Computed values

Q: What does r2SCAN give for an As vacancy plus H close to the interface between Al2O3 and the cation-terminated (001) face of In0.5Ga0.5As (In0.5Ga0.5As side, 7.9 Å from interface 1, i.e. the upper (001) face of In0.5Ga0.5As with cation termination meeting Al2O3) (remark: one site in one model; one charge is only metastable; the same calculation in HSE06 missed its lab check)?
A: The transition level above valence band of In0.5Ga0.5As (+2/0) is -0.10 eV and the transition level above valence band of In0.5Ga0.5As (+1/0) is -0.35 eV.